Computed values

formula & case & method & remark & offset of the solid's Fermi-referenced Ru 3d binding energy from the vacuum-referenced Ru 3d ionization energy of gaseous RuO$_{4}$ [eV] & ΔBE (Ru 3d, vs. electrode-interior mean) [eV] & initial-state ΔBE(Ru 3d) vs. mean line in the electrode interior [eV] & final-state contribution to the Ru 3d core-level shift relative to the mean line inside the electrode [eV] \\
\hline
amorphous SiO2 between Ru(0001) electrodes with 1.1 more O per nm² & Ru atom (bonded to 9 Ru at 2.55 to 2.75 Å; in the electrode's outer plane) in a stack & PBEsol ΔSCF on r2SCAN geometries & atoms' shifts narrowly missed their lab check; one small model of the interface & -15.01 & -0.42 & -0.27 & -0.15 \\
amorphous HfO2 between Ru(0001) electrodes & Ru atom (bonded to 1 O at 2.17 Å, 9 Ru at 2.62 to 2.75 Å and 1 Hf at 3.57 Å; in the electrode's outer plane) in a stack & PBEsol ΔSCF on r2SCAN geometries & atoms' shifts narrowly missed their lab check; one small model of the interface; the stack has a lower, rebuilt form & -14.79 & -0.21 & -0.10 & -0.11 \\